Calculated properties

A surface Ru atom (bonded to 9 Ru, and to 2 C of the adsorbate; 0.1 Å above the adsorbate-free surface's top heavy atom; one of 2 alike) beside intact adsorbed RuCp2 on bare Ru(0001) (coverage 0.99 per nm²) was studied in r2SCAN+rVV10 (remark: partly dissociated, with a bond stretched by over 18%), where its shortest Ru–Ru bond length equals 2.62 Å, its maximum bond distance r_max(Ru–Ru) equals 2.74 Å, its distance from Ru to the nearest C atom of the adsorbate equals 2.20 Å and its longest Ru–C bond length to the adsorbate equals 2.24 Å.